Simulation summary

| Crystal | Space group | Case | Method | Remark | Result |
|---|---|---|---|---|---|
| gaseous SnMe2(GeH3) | - | name: (germyl)dimethyltin | ωB97M-V//ωB97X-D3(BJ) | not checked against measurements | adiabatic electron affinity 2.02 eV |
| hydroxylated α-Al2O3(0001), with 15.3 bridging OH per nm² | - | band of the bend of OH bonded to two Al (mixed with the rock of CH3 bonded to Si; the 2nd highest in wavenumber of 3 such; 2 modes per cell) at the reacting site after the step O-H* + SiMe3Cl → O-SiMe3* + HCl, 1.4 nm² cell | HSE06-D3(BJ) | not checked against measurements; the product may have lower forms | infrared intensity (per cell, field normal to the surface) 23 km/mol |
| clean C54-TiSi$_2$(001) | - | reaction [C4H9S]* + HfCl4 → Cl* + [C4H9S]HfCl3 at a full inhibitor layer of butanethiol (bound by BuSH → C4H9S* + H*; 5.1 per nm²), less one molecule per cell,, 1.57 nm² slab cell, gas phase at 10 Pa | transition-state theory on r2SCAN+rVV10 | not checked against measurements; from a constrained structure, not a true saddle; the products lie above the transition state; the separated products may be too high; the slab has a lower form; the top may be a constrained point on the way into the layer; with estimated vibrations | log10 of the net rate per site in s⁻¹, ignoring competing reactions (150 °C) -7.4; log10 of the net rate per site in s⁻¹, ignoring competing reactions (250 °C) -4.8; log10 of the net rate per site in s⁻¹, ignoring competing reactions (350 °C) -3.0 |
| RuAl | Pm-3m | under a constant hydrostatic tension of 2 GPa, in tension along [100], other stresses relaxed, stress and strain counted from the hydrostatic state | r2SCAN | - | distance between the Ru-Ru neighbours that the load stretches most (at 12.5% tensile strain) 3.364 Å; distance between the Ru-Ru neighbours that the load stretches most (at 15% tensile strain) 3.439 Å; distance between the Ru-Ru neighbours that the load stretches most (at 16.4% tensile strain) 3.482 Å; distance between the Ru-Ru neighbours that the load stretches most (at 17.5% tensile strain) 3.513 Å; distance between the Ru-Ru neighbours that the load stretches most (at 18.1% tensile strain) 3.532 Å; distance between the Ru-Ru neighbours that the load stretches most (at 18.8% tensile strain) 3.551 Å |
| O$_2$_i molecule in a-In-Ga-Zn-O at an In:Ga:Zn atomic ratio of 1:3:2 | - | at a site beside a void where it rests at charge 0 as a triplet O2 molecule, with O bonded to In at 2.39 Å, and O bonded to Zn at 2.41 Å, Fermi level at the conduction band minimum, against O2 gas | HSE06 (relaxed in HSE06) | a learned potential made the glass; not checked against measurements, and a related check on crystals missed; without dispersion; one site in one model | formation energy (charge 0) 1.68 eV; formation energy (charge -1) 0.43 eV; formation energy (charge -2) -0.48 eV |
| methylated a-SiO$_2$ slab modeling SiOCH, bearing 2.8 Si-CH$_3$ groups and 1.4 OH groups per nm² | - | reaction O-H* + RuO4 → O-RuO3(OH)*, 1.45 nm² slab cell, gas phase at 10 Pa | transition-state theory on optB88-vdW//r2SCAN+rVV10 | r2SCAN+rVV10 missed its lab check on sticking probabilities; a lower, reacted state exists; one patch of a glass that a learned potential made; the slab may have a lower form; with estimated vibrations | log10 of the rate constant of the reaction from the adsorbed state in s⁻¹ (250 °C) -0.8 |
| C-on-Si substitutional center near the interface of SiO$_2$ with the polar basal planes of 4H-SiC | - | 0.8 Å into the 4H-SiC from interface 1, the Si face, (0001), of 4H-SiC against SiO2, at a site bonded to 3 C + 1 O | HISS | one site in one model; a metastable level in HSE06; the same calculation in HSE06 missed its lab check | transition level above valence band of 4H-SiC (0/-1) 3.42 eV |
| wurtzite Al$_{0.75}$Sc$_{0.25}$N containing 8.33 at.% lanthanum relative to total cations | - | (0001) growth plane, -2% biaxial strain, disorder represented by a single quasi-random Al$_{32}$Sc$_{12}$La$_4$N$_{48}$ supercell | r2SCAN | the same calculation in r2SCAN+rVV10 missed its lab check | electromechanical coupling kt² 9.4 % |
| an isolated pair of neutral Ta and Pt atoms | - | lowest electronic state found, relative to the separate atoms | scalar-relativistic PBE0 | not checked against measurements | interaction energy (0.45 Å apart) 7506.8 eV; interaction energy (0.5 Å apart) 5280.0 eV; interaction energy (0.6 Å apart) 2664.7 eV; interaction energy (0.7 Å apart) 1452.3 eV; interaction energy (0.8 Å apart) 826.2 eV; interaction energy (0.9 Å apart) 483.1 eV |
| amorphous multicomponent oxide with In, Ga and Zn cations in a mole ratio of 3:1:1 | - | O atom (bonded to 2 In and 1 Ga at 1.78 to 2.12 Å), defect-free, melt-quenched sample 4 | r2SCAN | such values missed their lab check; a learned potential made the glass | quadrupole coupling C_Q of ¹⁷O 5.41 MHz; field-gradient asymmetry η 0.57 |
| amorphous In-Ga oxide (In:Ga = 2:1) | - | In atom (neighbours O at 2.04, 2.11, 2.16, 2.16 and 2.18 Å; nearest metal Ga at 3.09 Å; 2.27 Å from the defect) at an O vacancy (charge +1; the missing O was bonded to 2 In and 2 Ga; nearest metals In at 1.8 Å, Ga at 2.0 Å, In at 2.3 Å, Ga at 2.8 Å and Ga at 3.4 Å) | r2SCAN | not checked against measurements; a learned potential made the glass; it may ionize in a larger cell; this method's Ga and In couplings were 30 to 70% too small in two measured radicals; the isotropic part lacks core polarization; this form is never the stable one in HSE06 | isotropic ¹¹⁵In hyperfine coupling 381 MHz; principal ¹¹⁵In hyperfine value (smallest in size) 362 MHz; principal ¹¹⁵In hyperfine value (middle in size) 364 MHz; principal ¹¹⁵In hyperfine value (largest in size) 417 MHz |
| non-crystalline InGaZnO$_4$ | - | O atom (bonded to 1 In, 1 Ga and 1 Zn; to 1 Ga and 2 Zn without the defect; 3.00 Å from the defect) at an O vacancy holding one H (charge +1; as H on metal; the missing O was bonded to 1 Ga and 2 Zn; nearest metals Zn at 1.9 Å, Zn at 2.1 Å, Ga at 2.1 Å, Zn at 2.8 Å and In at 3.3 Å) | r2SCAN | such values missed their lab check; a learned potential made the glass; includes a lasting rearrangement of the glass | quadrupole coupling C_Q of ¹⁷O -3.59 MHz; field-gradient asymmetry η 0.86 |
| the gas-phase dissociative electron attachment e⁻ + WH → W⁻ + H | - | - | PBE0-D3(BJ)//ωB97X-D3(BJ) | not checked against measurements | thermochemical threshold energy at 0 K 1.99 eV |
| clean (100)-oriented TiN surface | - | surface Ti atom (bonded to 5 N, and to F of the adsorbate; 0.1 Å above the adsorbate-free surface's top heavy atom; one of 2 alike) beside reacted F2 (split into 2 × F (on Ti)), surface coverage 0.86 nm⁻² | r2SCAN ΔSCF on r2SCAN+rVV10 geometries | its lab check passed, but had no case like this; its calibration, in a metal, may not carry over; other products may be lower | core-level Ti 2p3/2 binding energy (from the Fermi level, calibrated to one measured line) 455.63 eV |
| gas-phase reaction [SnH2]2 → 2 SnH2 | - | - | PBE0-D3(BJ) | not checked against measurements | dissociation enthalpy at 298 K 166.3 kJ/mol; reaction entropy at 298 K and 1 bar 149 J/(mol K) |
| SiMe2(NMe2)2 adsorbed on bare monoclinic HfO2(-111) | - | molecular adsorbate, areal density 0.76 nm⁻² | r2SCAN+rVV10 | at best metastable, as a reacted form is lower in r2SCAN+rVV10 | net Bader charge on the adsorbate 0.08 e; vacuum level shift on adsorption -1.12 eV |
| N2H4 adsorbed on Ru(0001) precovered with 9.8 NH per nm² | - | 1.02 nm² cell | r2SCAN+rVV10//rev-vdW-DF2 | the same calculation in rev-vdW-DF2 missed its lab check on clean surfaces; the layer rearranges into a higher form than its reference, and a lower one may exist | adsorption energy (negative if bound) -0.98 eV; change in adsorption energy from the clean surface (positive if weaker) 0.93 eV |
| Si substituting for Co at the coincidence interface of B20 CoSi(001) with two sheets of graphene | - | one antisite atom per 0.77 nm², matched at 4:15 surface cells, rotated by 15°, graphene strained by 0.8% and -3% | r2SCAN+rVV10 | not checked against measurements; an idealized interface, with no sites tried inside the graphene; may not be fully relaxed; the host has moments that may be an artifact; the interface was relaxed in a higher electronic state | segregation energy from a substitutional site in bulk CoSi (negative if bound) (most stable site) -2.35 eV |
| HF on rutile TiO$_2$(110) with a fluorinated surface of 5.2 terminal and 5.2 bridging F per nm² | - | molecular adsorbate, areal density 0.87 nm⁻² | r2SCAN+rVV10 | not checked against measurements; depends on the slab's thickness; the surface is metastable, as it has a lower form | adsorption energy (negative if bound) -0.30 eV |
| amorphous multicomponent oxide with In, Ga and Zn cations in a mole ratio of 4:2:3 | - | Zn atom (bonded to 4 O; to 5 O without the defect; 2.67 Å from the defect) at interstitial H (charge +1; as a hydroxyl; nearest metals Zn at 2.3 Å, In at 2.4 Å, Ga at 2.5 Å, Zn at 2.7 Å and In at 3.0 Å) | r2SCAN | such values missed their lab check; a learned potential made the glass; includes a lasting rearrangement of the glass; the sign means little, as η is near 1 | quadrupole coupling C_Q of ⁶⁷Zn -9.4 MHz; field-gradient asymmetry η 0.99 |
| (21$\bar{3}$0) 180° domain wall in wurtzite Al$_{0.704}$Sc$_{0.296}$N | - | IDB* model, kink interval 2½ cells, step mechanism: kink motion, random configurations: 1, sites: 216 | r2SCAN+rVV10 | - | lattice constant a (of a single domain) 3.234 Å; lattice constant c (of a single domain) 5.038 Å |
| lone lithium adatom on suspended monolayer graphene with a subnanometre one-ring pore (six C atoms removed) whose 6 edge atoms are each capped by one hydrogen atom | - | at the first-order saddle point of the penetration path | r2SCAN+rVV10 | - | distance from the sheet's mid-plane 0.00 Å; Bader charge of Li 0.91 e; shortest Li-H distance 1.74 Å; shortest Li-C distance 2.25 Å; deformation energy of the sheet 0.86 eV |
| HfCl$_4$ adsorption on GaN(10$\bar{1}$0) bearing Ga–OH and N–H terminations, one per top atom | - | molecular adsorbate, areal density 1.01 nm⁻² | r2SCAN+rVV10 | - | deformation energy of the surface 0.74 eV; deformation energy of the adsorbate 1.32 eV; interaction energy of the deformed adsorbate and surface -4.61 eV; nonlocal dispersion term of the adsorption energy -0.53 eV; zero-point energy change on adsorption 0.02 eV; highest harmonic wavenumber of the adsorbate 359 cm-1 |
| zinc-blende GaP | F-43m | Zn on Ga's site, charge -1, no free-carrier scattering, 1e20 defects/cm³ | r2SCAN + T-matrix and Boltzmann transport | this method missed its lab check on dopants that give free carriers; the defect's scattering is probably a little low | mean phonon-defect scattering rate (0.5 THz) 0.0010 ns⁻¹; mean phonon-defect scattering rate (1 THz) 0.017 ns⁻¹; mean phonon-defect scattering rate (1.5 THz) 0.097 ns⁻¹; mean phonon-defect scattering rate (2 THz) 0.50 ns⁻¹; mean phonon-defect scattering rate (3 THz) 7.9 ns⁻¹ |
| gas-phase dissociation BCl3(NMe3)⁻ (in loosely held pieces) → BCl3⁻ + NMe3 | - | - | ωB97M-V//ωB97X-D3(BJ) | not checked against measurements; the ion is at best metastable; a dipole-bound anion wouldn't show in this basis | dissociation energy at 0 K 0.22 eV |
| wurtzite CdSe | P63mc | interstitial As | HSE06 | this charge state isn't settled | distance from the As atom to its nearest neighbour, Se (charge +3) 2.46 Å; distance from the As atom to its nearest neighbour, Cd (charge +1) 2.46 Å; distance from the As atom to its nearest neighbour, Se (charge 0) 2.39 Å; distance from the As atom to its nearest neighbour, Se (charge -1) 2.39 Å |
| ordered In$_{0.125}$Al$_{0.875}$N | Cm, no. 8 | H$_{\mathrm{N}}$ defect, an ordered alloy, on the 4b site with 3 Al + 1 In neighbours at a mean 1.92 Å, with chemical potentials relative to the elements of -0.71 eV for H and -0.2 eV for N | r2SCAN with HSE06 band edges | not checked against measurements | formation energy with Fermi level at valence band top (charge +2) -0.18 eV; formation energy with Fermi level at valence band top (charge +1) 2.35 eV; formation energy with Fermi level at valence band top (charge 0) 4.85 eV; formation energy with Fermi level at valence band top (charge -1) 9.48 eV; formation energy with Fermi level at valence band top (charge -2) 14.57 eV; formation energy with Fermi level in mid gap 4.35 eV |
| the aqueous cleavage of the Si-N bond of Si(OH)3-NH2 (a cluster model of silicon nitride) by water (helped by HF) | - | 3 further explicit waters, etchant at 1 mol/L, associative path | PBE0-D3(BJ)/SMD//B3LYP-D4 | this method missed its lab check | Gibbs energy of the reactant complex relative to the separated reactants (25 °C) -6.6 kJ/mol; Gibbs energy of the first transition state relative to the separated reactants (Si-O forms, 25 °C) 14.7 kJ/mol; Gibbs energy of the intermediate relative to the separated reactants (adduct, 25 °C) -3.2 kJ/mol; Gibbs energy of the second transition state relative to the separated reactants (Si-N breaks and H transfer, 25 °C) 11.1 kJ/mol; Gibbs energy of the product complex relative to the separated reactants (25 °C) -64.1 kJ/mol |
| bare rutile SnO2(110) | - | ordered monolayer of the thiol C12H26S (R-SH → RS* + H*, R = dodecyl, H* on a surface anion) | rev-vdW-DF2 | not checked against measurements; sensitive to the slab's thickness; a small difference, which magnifies errors | reaction energy per added molecule (on going from 2.33 to 3.11 per nm², negative if favourable) -2.2 eV |
| Ni$_2$Si(100) (δ phase, Ni termination) with C on one top-plane Ni site | - | off-site relaxation of C, indices for a cell with b < a < c | BEEF-vdW on rescaled rev-vdW-DF2 geometries | the same calculation in rev-vdW-DF2 missed its lab check on pure metals; the clean slab may be magnetic | substitution energy (C taken from gaseous CH4 minus 2 H2, Ni returned to ferromagnetic solid Ni) 3.26 eV |
| monoclinic (P21/c) HfO2 with La on 18.8% of the cation sites and compensating vacancies on 4.69% of the O sites | - | stress-free, one quasi-random Hf26La6O61 cell | PBEsol | - | mean static permittivity (at fixed strain) 19.8; lowest principal static permittivity (at fixed strain) 17.6; middle principal static permittivity (at fixed strain) 20.0; highest principal static permittivity (at fixed strain) 21.8 |
| acetylacetone (enol) adsorbed on hydroxylated bixbyite Y2O3(111), with 3.1 bridging OH per nm² | - | molecular adsorbate, areal density 0.52 nm⁻² | r2SCAN+rVV10 | at best metastable, as a reacted form is lower in r2SCAN+rVV10 | shortest bond from adsorbate C to surface Y 2.73 Å; shortest bond from adsorbate O to surface Y 2.39 Å; shortest bond from adsorbate C to surface O 1.44 Å |